## monoclinic Ga₂O₃, Zr_Ga-C_O pair, most stable configuration of each charge state
HSE results
remark: the pair may not be bound; not checked against measurements
lowest principal value of the elastic dipole (positive if it expands the crystal) (charge +1, Fermi level at the valence band top): -0.5 eV
middle principal value of the elastic dipole (positive if it expands the crystal) (charge +1, Fermi level at the valence band top): 18.2 eV
highest principal value of the elastic dipole (positive if it expands the crystal) (charge +1, Fermi level at the valence band top): 18.3 eV